[transition-state theory on optB88-vdW//r²SCAN+rVV10] amorphous SiO2 with 4.1 OH per nm², reaction O-H* + Hf(NMe2)4 → O-Hf(NMe2)3* + HNMe2 (Hf(NMe2)4 = tetrakis(dimethylamido)hafnium) at a full inhibitor layer of HCOOH (bound by HCOOH + OH* → CHO2* + H2O; 4.1 per nm²), less one molecule per cell,, 1.45 nm² cell, gas at 10 Pa (remark: not checked against measurements; from a constrained structure, not a true saddle; one patch of a glass that a learned potential made; the slab has a lower form; with estimated vibrations): log10(net TOF / s⁻¹) at 150 °C, without competing reactions = 4.1, log10(net TOF / s⁻¹) at 250 °C, without competing reactions = 4.1, log10(net TOF / s⁻¹) at 350 °C, without competing reactions = 3.5
[transition-state theory on r²SCAN+rVV10] bare Mo(110), reaction TaCl5 → TaCl4* + Cl* at a full inhibitor layer of (dimethylamino)trimethylsilane (bound by SiMe3(NMe2) → SiC5H14N* + ½ H2; 2.0 per nm²), 1.54 nm² cell, gas at 10 Pa (remark: not checked against measurements; from a constrained structure, not a true saddle; the inhibitors move aside, over an unknown barrier; the top may be a constrained point on the way into the layer; with estimated vibrations): log10(net TOF / s⁻¹) at 250 °C, without competing reactions = 4.1, log10(net TOF / s⁻¹) at 400 °C, without competing reactions = 4.0, log10(net TOF / s⁻¹) at 550 °C, without competing reactions = 3.9
[transition-state theory on optB88-vdW//r²SCAN+rVV10] TiN(100) (clean surface), reaction [C2H3O2]* + Mo(C6H6)2 → [C2H3O2]Mo(C6H6)* + C6H6 at a full inhibitor layer of acetic acid (bound by AcOH → C2H3O2* + ½ H2; 5.6 per nm²), 1.78 nm² supercell, gas pressure 10 Pa (remark: not checked against measurements; a structure isn't fully relaxed; from a constrained structure, not a true saddle; with estimated vibrations): log10(net TOF / s⁻¹) at 150 °C, without competing reactions = -35.3, log10(net TOF / s⁻¹) at 250 °C, without competing reactions = -28.5, log10(net TOF / s⁻¹) at 350 °C, without competing reactions = -23.9
[transition-state theory on optB88-vdW//r²SCAN+rVV10] bare Ru(0001) surface, reaction Hf(NMe2)4 → Hf(NMe2)3* + NMe2* (Hf(NMe2)4 = tetrakis(dimethylamido)hafnium) at a full inhibitor layer of CF3COOH (bound by CF3COOH → C2O2F3* + ½ H2; 6.3 per nm²), less one molecule per cell,, 1.57 nm² supercell, gas pressure 10 Pa (remark: not checked against measurements; the adsorbed precursor is ionized, so this holds only at about one per cell; the inhibitors move aside, over an unknown barrier; with estimated vibrations): log10(net TOF / s⁻¹) at 150 °C, without competing reactions = -17.8, log10(net TOF / s⁻¹) at 250 °C, without competing reactions = -15.7, log10(net TOF / s⁻¹) at 350 °C, without competing reactions = -14.3